Relaxed structures from a DFT study of an N vacancy near the interface of SiO2 on the polar faces of Al0.25Ga0.75N

They can include metastable forms and reference structures, such as a clean host or a free molecule. Learned potentials proposed many of the starting structures, and made any amorphous part.

A periodic cell (Al20Ga59H6N74O73Si33, charge -3), relaxed in r2SCAN:
265
Lattice="11.4786 0 0 -0.4415 11.4701 0 0.8757 -0.6175 24.9292" pbc="T T T"
N 2.321 8.812 0.409
N 8.505 7.141 0.482
N 4.643 11.035 0.544
N 9.429 4.126 0.635
N 6.261 4.861 0.704
N 3.319 5.682 0.679
N 0.183 6.414 0.663
N 5.434 7.905 0.65
N 1.902 0.391 0.824
N 7.251 1.877 0.823
N 1.058 3.361 0.809
N 10.777 9.53 0.81
N 7.806 10.309 0.824
N 10.403 1.104 0.889
N 4.153 2.659 0.902
Ga 8.053 5.365 1.242
Ga 1.944 7 1.249
Ga 10.319 7.678 1.222
Ga 4.112 9.273 1.202
Ga 6.808 0.063 1.333
Ga 3.765 0.815 1.295
Ga 11.181 4.668 1.317
Ga 7.234 8.49 1.295
Al 1.077 10.037 1.258
Al 0.621 1.627 1.439
Ga 9.041 2.364 1.379
Ga 2.812 3.938 1.402
Al 5.041 6.142 1.351
Al 9.516 10.826 1.413
Ga 5.928 3.136 1.465
N 3.758 0.818 3.246
N 11.207 4.655 3.249
N 8.067 5.406 3.209
N 5.038 6.18 3.241
N 2.008 6.976 3.22
N 10.313 7.682 3.182
N 7.19 8.445 3.225
N 4.139 9.19 3.182
N 1.141 9.948 3.162
N 6.807 0.058 3.265
N 0.665 1.609 3.291
N 9.014 2.373 3.307
N 2.842 3.959 3.323
N 9.49 10.76 3.27
N 5.935 3.172 3.365
Al 5.454 7.951 3.85
Ga 1.988 0.289 3.876
Ga 10.363 1.088 3.916
Ga 7.245 1.85 3.936
Ga 4.153 2.612 3.939
Ga 1.068 3.4 3.939
Ga 9.432 4.174 3.913
Al 6.351 4.935 3.902
Al 3.293 5.707 3.895
Ga 0.204 6.443 3.873
Ga 8.554 7.18 3.873
Al 2.419 8.723 3.867
Ga 10.824 9.464 3.851
Ga 7.704 10.239 3.882
Ga 4.604 10.985 3.902
N 5.454 7.982 5.742
N 1.988 0.29 5.802
N 10.366 1.071 5.832
N 7.238 1.814 5.847
N 9.495 4.178 5.843
N 6.369 4.924 5.779
N 3.266 5.705 5.781
N 0.241 6.406 5.83
N 8.577 7.193 5.807
N 2.456 8.692 5.774
N 10.828 9.463 5.782
N 7.684 10.262 5.809
N 4.647 10.963 5.839
N 4.149 2.594 5.859
N 1.036 3.402 5.855
Al 6.825 0.049 6.416
Ga 9.026 2.359 6.441
Al 1.984 6.945 6.432
Ga 9.486 10.735 6.433
Ga 3.753 0.78 6.514
Ga 0.668 1.575 6.472
Ga 5.927 3.139 6.488
Ga 2.824 3.906 6.472
Al 11.233 4.655 6.463
Ga 8.12 5.415 6.507
Ga 5.047 6.193 6.484
Ga 10.355 7.694 6.456
Ga 7.227 8.459 6.451
Al 4.19 9.219 6.457
Ga 1.114 9.976 6.462
N 6.89 0.081 8.25
N 9.039 2.359 8.342
N 11.235 4.625 8.338
N 1.994 6.923 8.321
N 4.247 9.184 8.348
N 3.733 0.8 8.441
N 0.702 1.525 8.39
N 5.893 3.167 8.42
N 2.851 3.851 8.391
N 8.076 5.387 8.445
N 5.1 6.169 8.443
N 10.338 7.708 8.387
N 7.205 8.423 8.383
N 1.133 10.019 8.396
N 9.514 10.715 8.353
Ga 7.709 10.235 8.936
Ga 10.36 1.064 8.951
Ga 7.261 1.856 8.989
Al 4.146 2.582 9.004
Ga 9.464 4.125 9.033
Ga 0.194 6.419 8.967
Ga 2.465 8.727 8.997
Al 2.002 0.291 9.089
Ga 1.074 3.327 9.062
Al 6.354 4.89 9.128
Ga 3.317 5.623 9.053
Ga 8.567 7.188 9.084
Al 5.497 7.931 9.078
Ga 10.856 9.477 9.076
Ga 4.739 11.022 9.149
N 10.281 1.083 10.85
N 4.087 2.636 10.813
N 7.701 10.227 10.843
N 1.871 0.28 10.943
N 7.266 1.854 10.906
N 9.456 4.056 10.945
N 0.219 6.434 10.888
N 2.451 8.657 10.949
N 0.994 3.239 10.999
N 3.235 5.653 11.024
N 8.594 7.18 11.012
N 5.488 7.892 10.988
N 10.843 9.499 11.045
N 6.358 4.873 11.071
Ga 6.575 -0.001 11.298
Al 1.941 6.922 11.26
Ga 9.441 10.766 11.376
Al 8.988 2.302 11.543
Ga 5.833 3.017 11.533
Ga 11.232 4.619 11.545
Al 0.541 1.443 11.563
Ga 7.263 8.485 11.624
Ga 2.794 3.775 11.662
Ga 8.18 5.364 11.651
Ga 10.366 7.698 11.721
Al 4.194 9.178 11.656
Ga 1.194 10.005 11.732
Ga 3.84 0.734 11.803
Ga 5.016 6.138 11.777
O 6.85 -0.082 13.09
O 5.263 2.335 13.138
O 11.601 0.903 13.185
H 2.7 3.792 13.191
H 10.504 7.786 13.239
O 9.256 2.147 13.252
O 11.351 5.114 13.295
O 8.656 5.319 13.406
O 7.506 8.919 13.393
O 1.656 9.661 13.499
O 4.931 6.132 13.636
Si 7.351 10.424 13.949
O 8.92 11.081 13.945
Si 10.198 1.066 13.983
Si 10.046 5.284 14.206
Si 5.242 2.487 14.707
O 3.301 7.884 14.687
Si 2.673 9.388 14.705
O 3.922 10.43 14.802
O 6.375 3.637 14.941
Si 4.095 6.498 14.96
O 3.748 2.881 15.226
O 2.916 5.389 15.248
O 10.082 6.605 15.21
O 10.098 4.082 15.293
O 6.595 10.412 15.41
O 10.597 1.53 15.501
O 5.623 1.167 15.567
O 1.125 3.332 15.707
Si 5.115 11.03 15.711
Si 2.65 3.894 15.818
Si 11.037 3.011 16.015
O 7.744 5.701 16.018
O 1.892 9.507 16.128
Si 7.123 4.197 16.221
Si 8.956 6.766 16.332
O 5.005 6.62 16.37
O 8.598 8.355 16.543
O 10.849 9.773 16.712
O 8.127 3.085 16.821
O 5.958 4.362 17.349
Si 0.851 9.441 17.315
O 4.719 10.647 17.25
O 2.912 3.96 17.403
Si 9.389 9.51 17.365
O 10.622 3.097 17.612
O 8.482 10.839 17.609
Si 5.544 5.876 17.733
O 9.458 6.321 17.819
O 0.877 7.968 18.038
Si 9.074 3.041 18.13
O 1.27 10.575 18.423
O 6.878 6.415 18.566
Si 5.241 -0.369 18.786
Si 3.086 4.712 18.789
O 4.331 5.759 18.799
Si 8.351 0.131 18.944
O 8.832 1.667 18.939
O 9.792 9.057 18.883
O 4.34 0.97 19.021
Si 8.391 5.884 18.959
O 6.766 0.047 19.083
O 8.59 4.27 19.1
O 1.769 5.605 19.093
Si 1.298 7.125 19.361
O 4.337 9.842 19.733
O 3.344 3.495 19.82
Si 1.575 -0.297 19.923
O 2.529 7.916 20.041
O 2.025 1.252 20.082
Si 3.525 1.912 20.07
Si 9.833 9.942 20.244
O 8.834 6.57 20.349
O 8.513 10.86 20.264
O 11.52 -0.503 20.382
O 11.518 6.952 20.376
Si 3.222 9.202 20.726
O 2.092 10.349 20.933
Si 10.115 7.195 21.11
O 4.382 1.894 21.439
O 9.917 8.785 21.353
O 5.818 -0.281 22.04
O 3.667 8.703 22.218
Si 5.268 1.135 22.538
O 10.104 6.483 22.59
O 6.159 8.608 23.11
O 5.373 4.169 23.184
O 11.491 4.269 23.221
O 1.607 7.28 23.186
O 6.463 1.914 23.315
O 10.242 1.893 23.323
O 8.799 4.064 23.328
O 2.776 4.667 23.3
O 1.567 0.842 23.439
O 7.405 6.221 23.375
O 4.687 6.587 23.495
Si 2.731 8.36 23.527
Ga 6.029 10.347 23.496
O 7.779 10.877 23.523
Ga 1.215 5.548 23.648
O 8.707 8.304 23.591
O 10.349 10.319 23.593
O 4.138 0.625 23.663
Ga 7.038 3.693 23.699
Si 8.95 6.721 23.699
O 2.001 9.828 23.662
Si 10.234 3.437 23.753
Si 4.224 5.047 23.814
Si 6.158 7.215 23.81
Ga 11.306 0.563 23.852
Si 2.733 -0.085 23.997
Si 8.877 9.836 23.991
H 8.092 1.226 24.728
H 1.964 2.731 24.714
H 11.603 9.001 24.719
H 5.116 2.079 24.819

A periodic cell (Al20Ga59H6N74O73Si33, charge +2, net moment 1 μB), relaxed in r2SCAN:
265
Lattice="11.4786 0 0 -0.4415 11.4701 0 0.8757 -0.6175 24.9292" pbc="T T T"
N 8.523 7.178 0.508
N 2.34 8.841 0.464
N 4.662 11.078 0.594
N 9.446 4.164 0.692
N 3.331 5.726 0.737
N 0.199 6.454 0.72
N 5.449 7.949 0.702
N 6.274 4.905 0.756
N 1.929 0.433 0.878
N 10.418 1.139 0.933
N 7.267 1.917 0.873
N 1.077 3.406 0.854
N 10.795 9.573 0.855
N 7.825 10.344 0.868
N 4.175 2.704 0.954
Ga 8.069 5.408 1.25
Ga 10.333 7.722 1.23
Ga 4.131 9.318 1.218
Ga 6.829 0.1 1.347
Ga 3.79 0.86 1.312
Ga 11.196 4.709 1.34
Ga 1.96 7.043 1.272
Ga 7.254 8.529 1.305
Al 1.097 10.079 1.272
Ga 9.061 2.401 1.399
Ga 2.829 3.984 1.427
Al 5.058 6.187 1.38
Al 9.533 10.867 1.44
Al 0.638 1.67 1.454
Ga 5.951 3.182 1.495
N 8.093 5.465 3.247
N 10.335 7.741 3.222
N 4.163 9.251 3.242
N 1.16 10.004 3.207
N 6.827 0.109 3.314
N 3.783 0.875 3.304
N 0.684 1.666 3.326
N 11.23 4.71 3.294
N 5.06 6.241 3.292
N 2.029 7.037 3.272
N 7.215 8.503 3.267
N 9.508 10.814 3.322
N 9.033 2.425 3.355
N 5.962 3.224 3.416
N 2.863 4.018 3.37
Ga 2.002 0.348 3.865
Ga 10.385 1.147 3.921
Ga 4.176 2.679 3.938
Ga 1.088 3.457 3.943
Ga 9.453 4.232 3.916
Al 6.379 4.996 3.906
Al 3.315 5.771 3.905
Ga 0.226 6.5 3.869
Ga 8.576 7.238 3.875
Al 5.481 8.011 3.862
Al 2.44 8.783 3.881
Ga 10.846 9.519 3.857
Ga 7.723 10.294 3.894
Ga 4.63 11.041 3.916
Ga 7.268 1.897 3.951
N 2.004 0.365 5.83
N 6.4 4.996 5.811
N 3.295 5.787 5.823
N 8.604 7.267 5.84
N 5.485 8.055 5.797
N 2.478 8.77 5.835
N 10.857 9.537 5.824
N 10.394 1.144 5.872
N 7.262 1.869 5.9
N 4.179 2.684 5.897
N 1.064 3.472 5.887
N 9.52 4.246 5.876
N 0.268 6.476 5.863
N 7.702 10.338 5.867
N 4.668 11.034 5.926
Al 6.857 0.119 6.448
Ga 3.755 0.882 6.448
Ga 9.053 2.435 6.429
Al 1.999 7.018 6.427
Ga 10.385 7.76 6.44
Al 4.21 9.274 6.446
Ga 9.511 10.809 6.422
Ga 0.693 1.656 6.462
Ga 5.97 3.215 6.465
Ga 2.842 3.993 6.454
Al 11.26 4.727 6.456
Ga 8.155 5.489 6.497
Ga 5.081 6.26 6.469
Ga 7.269 8.532 6.454
Ga 1.134 10.062 6.454
N 6.866 0.141 8.376
N 3.744 0.926 8.446
N 0.747 1.612 8.425
N 9.052 2.427 8.359
N 5.945 3.253 8.437
N 2.879 3.962 8.406
N 11.276 4.705 8.358
N 2.022 7.023 8.361
N 10.38 7.788 8.398
N 7.256 8.511 8.428
N 4.265 9.263 8.448
N 9.53 10.804 8.377
N 8.118 5.473 8.464
N 5.143 6.257 8.47
N 1.166 10.133 8.461
Ga 4.655 11.119 8.847
Ga 10.396 1.157 8.916
Al 4.194 2.724 8.922
Ga 7.293 1.954 8.991
Ga 9.503 4.201 9.006
Ga 3.356 5.727 9.029
Ga 0.217 6.495 8.966
Ga 2.444 8.8 8.958
Ga 10.861 9.553 9.028
Ga 7.759 10.302 8.969
Al 2.037 0.411 9.071
Ga 1.107 3.42 9.059
Al 6.404 4.977 9.104
Ga 8.626 7.259 9.077
Al 5.577 7.986 9.064
N 10.374 1.191 10.817
N 4.168 2.767 10.76
N 9.518 4.135 10.924
N 0.28 6.543 10.899
N 7.803 10.319 10.914
N 7.315 1.949 10.97
N 1.063 3.326 11.034
N 3.297 5.778 11.017
N 8.662 7.258 11.023
N 5.547 8.055 11.03
N 10.908 9.592 11.023
O 4.614 11.058 10.969
N 2.089 0.433 11.082
N 6.39 4.961 11.08
N 2.51 8.79 11.066
Al 1.988 7.008 11.288
Al 4.263 9.315 11.274
Ga 9.574 10.891 11.396
Al 9.1 2.411 11.546
Ga 5.889 3.128 11.542
Ga 11.275 4.717 11.539
Ga 7.019 0.181 11.562
Ga 3.835 1.122 11.611
Al 0.573 1.553 11.623
Ga 2.823 3.948 11.646
Ga 8.238 5.435 11.63
Ga 1.173 10.11 11.64
Ga 7.379 8.541 11.676
Ga 5.063 6.227 11.794
Ga 10.429 7.762 11.757
O 5.014 1.864 12.996
O 11.54 0.688 13.11
O 6.766 -0.288 13.242
O 9.249 1.999 13.217
H 2.95 3.835 13.156
O 11.374 5.191 13.278
H 10.599 7.936 13.27
O 8.669 5.225 13.354
O 7.497 8.802 13.468
O 4.957 6.135 13.617
Si 10.173 0.939 14.012
O 8.874 10.98 14.037
Si 7.354 10.271 14.109
Si 10.047 5.235 14.188
Si 5.103 2.246 14.616
O 3.143 7.706 14.552
O 6.266 3.402 14.67
O 3.987 10.217 14.683
Si 2.739 9.219 14.846
Si 4.065 6.37 14.939
O 3.625 2.686 15.089
O 10.088 3.958 15.162
O 2.949 5.212 15.174
O 10.022 6.54 15.172
O 5.54 0.997 15.523
O 10.627 1.43 15.472
O 6.552 10.249 15.53
O 1.076 3.25 15.649
Si 2.611 3.745 15.797
O 7.64 5.597 15.806
Si 5.075 10.877 15.77
Si 10.995 2.937 15.991
Si 7.004 4.09 15.977
O 1.807 9.463 16.083
O 4.902 6.636 16.329
Si 8.835 6.655 16.253
O 8.507 8.247 16.471
O 8.014 3.021 16.64
O 10.799 9.611 16.627
O 5.777 4.292 17.021
O 4.478 10.515 17.217
Si 0.76 9.346 17.335
Si 9.333 9.379 17.305
O 2.893 3.784 17.358
O 10.491 3.035 17.537
O 8.461 10.731 17.496
Si 5.454 5.76 17.636
O 9.333 6.159 17.711
Si 8.919 2.944 18.002
O 0.888 7.875 18.006
O 6.793 6.255 18.446
O 1.184 10.511 18.381
O 4.269 5.594 18.71
Si 8.265 0.002 18.818
O 8.666 1.555 18.76
Si 3.008 4.569 18.751
O 9.749 8.949 18.817
Si 4.682 10.975 18.779
O 6.682 -0.158 18.89
Si 8.3 5.747 18.893
O 4.293 0.875 19.037
O 8.427 4.131 19
O 1.695 5.483 18.992
Si 1.257 7 19.341
O 4.237 9.732 19.728
O 3.237 3.376 19.797
Si 1.487 -0.412 19.921
O 2.511 7.731 20.046
O 1.99 1.109 20.131
Si 3.469 1.809 20.099
Si 9.74 9.849 20.181
O 8.418 10.764 20.152
O 8.782 6.436 20.265
O 11.452 6.871 20.324
O 10.976 10.881 20.327
Si 3.138 9.059 20.723
O 1.947 10.144 20.898
Si 10.036 7.105 21.05
O 9.794 8.693 21.289
O 4.352 1.87 21.448
O 5.823 -0.253 22.054
O 3.634 8.646 22.218
Si 5.274 1.163 22.556
O 10.036 6.45 22.554
O 5.37 4.192 23.242
O 6.143 8.649 23.168
O 6.469 1.945 23.336
O 11.496 4.305 23.281
O 1.567 7.325 23.272
O 10.239 1.918 23.394
O 8.805 4.104 23.404
O 2.776 4.698 23.365
O 7.392 6.25 23.421
O 1.587 0.875 23.503
Ga 6.052 10.394 23.505
O 8.241 -0.556 23.578
O 4.684 6.622 23.557
O 8.722 8.326 23.634
Si 2.734 8.374 23.56
O 10.373 10.335 23.624
O 4.171 0.662 23.719
Ga 7.042 3.719 23.718
Ga 1.219 5.58 23.686
Si 8.947 6.737 23.707
O 2.058 9.863 23.715
Si 10.242 3.467 23.798
Si 6.156 7.25 23.85
Ga 11.32 0.585 23.87
Si 4.227 5.08 23.86
Si 2.765 -0.047 24.041
Si 8.898 9.861 24.019
H 8.11 1.27 24.775
H 1.984 2.783 24.757
H 11.615 9.048 24.762
H 5.138 2.123 24.867

A periodic cell (Al20Ga59H6N74O73Si33, net moment 1 μB), relaxed in r2SCAN:
265
Lattice="11.4786 0 0 -0.4415 11.4701 0 0.8757 -0.6175 24.9292" pbc="T T T"
N 2.279 8.827 0.43
N 8.471 7.166 0.492
N 4.6 11.047 0.568
N 9.38 4.144 0.665
N 6.222 4.883 0.729
N 3.275 5.705 0.698
N 0.137 6.434 0.679
N 5.403 7.919 0.666
N 1.853 0.401 0.85
N 1.011 3.381 0.825
N 10.731 9.548 0.825
N 7.759 10.31 0.829
N 10.351 1.121 0.913
N 7.202 1.89 0.851
N 4.111 2.685 0.938
Ga 8.01 5.392 1.243
Ga 1.898 7.017 1.244
Ga 10.271 7.698 1.217
Ga 4.073 9.284 1.197
Ga 6.768 0.071 1.331
Ga 3.72 0.835 1.286
Ga 11.132 4.687 1.314
Ga 7.195 8.502 1.298
Al 1.028 10.051 1.261
Al 0.57 1.645 1.439
Ga 8.99 2.38 1.386
Ga 2.762 3.964 1.403
Al 4.999 6.162 1.357
Al 9.463 10.841 1.414
Ga 5.889 3.158 1.48
N 8.012 5.436 3.229
N 1.95 6.999 3.232
N 10.25 7.706 3.193
N 7.134 8.47 3.245
N 4.085 9.212 3.2
N 1.077 9.968 3.179
N 6.751 0.076 3.284
N 3.703 0.84 3.264
N 0.603 1.633 3.302
N 8.951 2.395 3.329
N 2.784 3.985 3.336
N 11.147 4.677 3.259
N 4.985 6.207 3.258
N 9.421 10.781 3.288
N 5.887 3.196 3.393
Ga 10.757 9.485 3.84
Ga 1.924 0.313 3.851
Ga 10.299 1.11 3.903
Ga 7.187 1.864 3.944
Ga 4.098 2.643 3.917
Ga 1.007 3.426 3.924
Ga 9.372 4.2 3.906
Al 6.296 4.966 3.904
Al 3.24 5.734 3.885
Ga 0.141 6.467 3.852
Ga 8.492 7.209 3.878
Al 5.399 7.974 3.852
Al 2.36 8.745 3.857
Ga 7.638 10.259 3.893
Ga 4.549 11.005 3.892
N 1.91 0.321 5.8
N 10.29 1.096 5.837
N 6.299 4.964 5.8
N 3.211 5.737 5.785
N 0.162 6.435 5.822
N 8.496 7.232 5.832
N 5.384 8.013 5.767
N 2.384 8.722 5.783
N 10.745 9.49 5.787
N 7.168 1.829 5.881
N 4.091 2.636 5.859
N 0.969 3.432 5.853
N 9.421 4.205 5.853
N 7.594 10.291 5.851
N 4.574 10.993 5.867
Al 6.745 0.076 6.443
Ga 3.672 0.831 6.43
Ga 0.586 1.611 6.436
Ga 8.961 2.39 6.43
Ga 2.755 3.945 6.435
Al 11.163 4.687 6.441
Al 1.904 6.963 6.393
Ga 10.281 7.717 6.443
Al 4.112 9.24 6.434
Ga 1.028 10.002 6.421
Ga 9.404 10.763 6.416
Ga 5.873 3.179 6.464
Ga 8.055 5.449 6.502
Ga 4.981 6.232 6.496
Ga 7.146 8.486 6.482
N 6.744 0.103 8.347
N 8.961 2.38 8.348
N 11.169 4.655 8.326
N 1.912 6.936 8.277
N 3.637 0.876 8.404
N 0.616 1.556 8.377
N 5.842 3.218 8.419
N 2.785 3.891 8.367
N 10.254 7.733 8.39
N 4.148 9.232 8.372
N 1.03 10.051 8.38
N 9.4 10.748 8.353
N 8.009 5.425 8.454
N 5.026 6.233 8.49
N 7.096 8.459 8.452
Ga 10.279 1.083 8.939
Al 4.098 2.676 8.923
Ga 2.343 8.711 8.92
Ga 4.549 11.045 8.945
Al 1.904 0.327 8.967
Ga 7.194 1.914 8.986
Ga 1.009 3.367 9.018
Ga 9.403 4.162 9.007
Ga 3.227 5.665 9.033
Ga 0.13 6.45 8.96
Ga 10.731 9.504 9.029
Ga 7.627 10.256 8.97
Al 6.294 4.943 9.127
Ga 8.488 7.216 9.092
Al 5.38 7.99 9.159
N 10.28 1.088 10.842
N 4.094 2.634 10.77
N 2.255 8.613 10.824
N 1.979 0.315 10.903
N 7.263 1.917 10.929
N 9.417 4.092 10.922
N 0.138 6.444 10.87
N 7.615 10.274 10.89
N 0.972 3.251 10.964
N 3.174 5.607 10.981
N 8.496 7.225 11.031
N 10.748 9.547 11.024
N 6.308 4.905 11.089
Ga 3.886 0.781 11.154
N 5.292 8.03 11.15
Ga 1.103 9.999 11.441
Ga 6.789 0.16 11.478
Al 0.548 1.483 11.516
Al 9.029 2.359 11.526
Ga 11.19 4.637 11.515
Al 1.848 6.841 11.455
Ga 9.381 10.813 11.509
Ga 5.817 3.069 11.589
Ga 2.743 3.78 11.648
Ga 8.152 5.393 11.681
Ga 10.304 7.699 11.719
Ga 7.165 8.505 11.679
Ga 4.922 6.109 11.815
Al 3.682 8.667 11.995
O 11.689 0.867 13.118
O 5.308 2.138 13.105
O 6.785 -0.203 13.216
O 9.319 2.139 13.222
H 2.792 3.692 13.17
H 10.5 7.854 13.231
O 2.725 9.609 13.203
O 11.437 5.123 13.251
O 8.754 5.306 13.385
O 7.517 8.873 13.439
O 5.03 6.07 13.651
O 9.004 11.053 13.673
Si 10.292 1.066 13.922
Si 7.439 10.375 13.993
Si 10.144 5.253 14.199
Si 5.356 2.41 14.693
Si 3.061 9.344 14.817
O 6.494 3.571 14.872
O 3.568 7.83 14.915
Si 4.263 6.372 15.042
O 4.277 10.357 15.029
O 3.857 2.802 15.174
O 10.226 4.002 15.221
O 10.188 6.556 15.205
O 3.045 5.302 15.259
O 10.686 1.457 15.439
O 6.914 10.493 15.521
O 5.813 1.176 15.634
O 1.246 3.239 15.654
Si 2.767 3.801 15.821
O 1.85 9.547 15.863
Si 5.426 11.063 15.908
Si 11.157 2.943 15.978
O 7.891 5.583 16.008
Si 7.26 4.079 16.194
Si 9.066 6.685 16.349
O 5.211 6.458 16.389
O 8.688 8.271 16.553
O 10.904 9.735 16.719
O 8.276 2.968 16.785
Si 0.952 9.437 17.215
O 6.108 4.211 17.337
O 3.041 3.844 17.396
Si 9.462 9.419 17.412
O 5.045 10.675 17.419
O 10.763 3.023 17.561
O 8.544 10.732 17.704
Si 5.715 5.719 17.77
O 9.604 6.24 17.814
O 1.048 7.98 17.963
Si 9.223 2.946 18.11
O 1.456 10.578 18.273
O 7.036 6.277 18.583
Si 3.185 4.654 18.764
O 4.475 5.643 18.794
O 9.043 1.584 18.944
O 9.881 8.926 18.904
Si 5.436 -0.366 18.973
O 1.891 5.602 18.965
Si 8.56 5.784 18.973
Si 8.507 0.072 19.053
O 4.485 0.943 19.137
O 8.753 4.172 19.079
O 6.934 0.092 19.314
Si 1.427 7.11 19.302
Si 1.705 -0.332 19.796
O 3.388 3.475 19.836
O 4.506 9.79 19.815
O 2.094 1.224 19.992
O 2.661 7.878 20.005
Si 3.578 1.899 20.101
Si 9.986 9.846 20.243
O 11.216 10.885 20.226
O 11.661 6.895 20.34
O 8.681 10.777 20.347
O 9 6.481 20.357
Si 3.317 9.165 20.73
O 2.195 10.326 20.838
Si 10.27 7.13 21.119
O 10.121 8.722 21.375
O 4.332 1.921 21.526
O 5.774 -0.253 22.077
O 3.663 8.692 22.255
Si 5.237 1.159 22.599
O 10.166 6.465 22.629
O 6.158 8.624 23.134
O 5.344 4.176 23.213
O 1.567 7.297 23.207
O 11.487 4.237 23.268
O 2.744 4.693 23.319
O 6.438 1.927 23.38
O 10.171 1.898 23.365
O 8.775 4.099 23.355
O 7.403 6.242 23.383
O 1.532 0.869 23.475
O 4.676 6.598 23.515
Si 2.693 8.376 23.536
Ga 6.001 10.359 23.508
O 8.186 -0.572 23.554
O 8.726 8.317 23.555
O 10.321 10.341 23.612
O 4.115 0.635 23.73
Ga 7.013 3.713 23.711
Ga 1.175 5.561 23.651
Si 8.957 6.734 23.683
O 1.972 9.848 23.663
Si 10.197 3.445 23.775
Si 4.194 5.066 23.823
Si 6.147 7.224 23.816
Ga 11.265 0.584 23.86
Si 2.696 -0.069 24.017
Si 8.847 9.846 23.986
H 1.915 2.751 24.728
H 11.552 9.023 24.733
H 8.038 1.245 24.754
H 5.085 2.114 24.855
